Simulation summary

hexagonal Y10NiZn3 (P63/mmc); r2SCAN meta-GGA; resistivity times mean free path along worst axis: 63.0 ×10⁻¹⁶ Ω m²
trigonal TiNi3Al2 (P-3m1); r2SCAN meta-GGA; resistivity times mean free path along worst axis: 17.2 ×10⁻¹⁶ Ω m²
tetragonal AgAu7Ga2 (I4/mmm); r2SCAN meta-GGA; resistivity times mean free path along worst axis: 11.1 ×10⁻¹⁶ Ω m²
tetragonal Mg2WRh3 (P4/mmm); r2SCAN meta-GGA; resistivity times mean free path along worst axis: 9.62 ×10⁻¹⁶ Ω m²
monoclinic NiRuAs (P21/m); r2SCAN meta-GGA; resistivity times mean free path along worst axis: 49.7 ×10⁻¹⁶ Ω m²
Mg15Zn (P-6m2); r2SCAN meta-GGA; resistivity times mean free path along worst axis: 13.1 ×10⁻¹⁶ Ω m²
tetragonal Y2ScRu5B2 (P4/mbm); r2SCAN meta-GGA; resistivity times mean free path along worst axis: 21.6 ×10⁻¹⁶ Ω m²
orthorhombic Ba3AgGa2 (Cmmm); r2SCAN meta-GGA; resistivity times mean free path along worst axis: 42.1 ×10⁻¹⁶ Ω m²